First-principles data

| crystal | symmetry | case | method | remark | result |
|---|---|---|---|---|---|
| Ruddlesden-Popper Sr2TiO4 | I4/mmm | +1.5% biaxial strain in the (001) plane, other dimensions held | CHGNet 0.3.0 (machine-learned potential) | - | E(ε) − E(0) 4.954 meV atom⁻¹; average in-plane stress (tensile positive) 3.480 GPa |
| CuAg5 | Cmmm | +3% isotropic strain within the (001) plane | PBEsol | doubtful: the k-mesh, or the interpolation on it, may be too coarse | electronic DOS in a window of about ±0.2 eV centered on the Fermi energy 0.263 states/eV per atom |
| Ti2CoRuSi2 | R3m | - | r2SCAN | - | average volume per atom 15 Å3/atom |
| HfZrNbN3 | P3m1 | in the unit cell of HfTiNbN3 | HSE06 | - | electronic DOS in a window of about ±0.2 eV centered on the Fermi energy 0.263 states/eV per atom |
| Li3ScAs2 | P-3m1 | - | r2SCAN | - | average volume per atom 16 Å3/atom |
| RuNi2Al3 | P-3m1 | -0.75% isotropic strain within the (11-20) plane | HSEsol | - | average volume per atom 12 Å3/atom |
| AsNO | Cc | - | MACE-MPA-0 (machine-learned potential) | - | G_VRH 18.68 GPa; polycrystalline Young's modulus (Hill) 45.31 GPa; ν_VRH 0.213; aggregate compressional wave velocity V_P 3.769 km/s; aggregate shear-wave velocity V_S 2.276 km/s; elastic-constant Debye temperature T_D 296.6 K |
| Ga4Al4TeSe7 | P3m1 | -0.75% biaxial strain in the (0001) plane | r²SCAN+D3(BJ) | - | orientationally averaged effective hole mass (harmonic average) 0.278 m0; E(ε) − E(0) 1.194 meV atom⁻¹; average in-plane stress (tensile positive) -0.928 GPa |